rhombohedral K4ZnAsP [R3m]
functional: DFT-PBEsol
remark: doubtful
hole mass (harmonic mean over directions): 2.156 m_e

Na3Li3Cl4Br2 [C2/m]
functional: DFT-PBEsol
remark: doubtful
hole mass (harmonic mean over directions): 1.711 m_e

trigonal AlBCO [P3m1]
functional: DFT (LDA)
remark: doubtful
hole mass (harmonic mean over directions): 0.595 m_e

1T-SnSe2 [P-3m1], sheet, 2 layers
functional: DFT (LDA)
hole mass (harmonic mean over directions): 0.304 m_e

monoclinic In2Al2Se5S [C2]
functional: DFT-PBEsol
remark: doubtful: the gap is so narrow that the bands may be inverted
hole mass (harmonic mean over directions): 0.522 m_e

tetragonal ordered Mg0.2Zn0.8O [I-4]
functional: DFT-PBEsol
hole mass (harmonic mean over directions): 0.572 m_e
shear modulus (Hill average): 40.47 GPa
Young's modulus (Hill average): 110.7 GPa
elastic constant C11: 181.7 GPa
elastic constant C12: 109.5 GPa

trigonal KTlTiF6 [P3m1]
functional: DFT-PBE
hole mass (harmonic mean over directions): 2.019 m_e

triclinic Sn3SiSSe7 [P1]
functional: DFT-PBE
remark: doubtful
hole mass (harmonic mean over directions): 0.670 m_e

rhombohedral ordered GeSe0.25S0.75 [R3m]
functional: rVV10
hole mass (harmonic mean over directions): 0.408 m_e
shear modulus (Hill average): 22.43 GPa
Young's modulus (Hill average): 56.66 GPa
elastic constant C11: 92.39 GPa
elastic constant C12: 30.25 GPa
elastic constant C13: 28.26 GPa

monoclinic TiGe2O6 [C2]
functional: DFT-r2SCAN
remark: doubtful
hole mass (harmonic mean over directions): 4.004 m_e

monoclinic Hf2ZrSnTi4O16 [C2]
functional: DFT-r2SCAN
hole mass (harmonic mean over directions): 2.280 m_e

rhombohedral AlInS3 [R3c]
functional: WC
hole mass (harmonic mean over directions): 0.656 m_e
shear modulus (Hill average): 39.40 GPa
Young's modulus (Hill average): 102.7 GPa
highest zone-centre vibration of the computed cell: 375.2 cm⁻¹
energy of mixing from Al2S3 and In2S3 in the R-3c structure: 20.45 meV/atom
Poisson's ratio (Hill average): 0.304